Simulation summary

Q: What does r²SCAN+rVV10 give for SiMe3F adsorbed on hydroxylated monoclinic ZrO2(-111), with 4.5 bridging OH per nm² (coverage 0.75 per nm², intact) (remark: at best metastable, as a reacted form is lower in r2SCAN+rVV10)?
A: The shortest bond from adsorbate F to surface Zr is 2.38 Å, the largest change in Si-F bond length on adsorption is 0.033 Å and the largest change in Si-C bond length on adsorption is -0.010 Å.